r2SCAN gives Ru4Pt [P-3m1] an a-axis lattice constant of 2.716 Å, a lattice constant c of 21.80 Å, a theoretical density of 14.29 g cm⁻³, a mean nearest-neighbor separation of 2.639 Å, a minimum first-shell coordination distance d_min of Pt of 2.716 Å and a longest Pt bond length in the first coordination shell of 2.901 Å.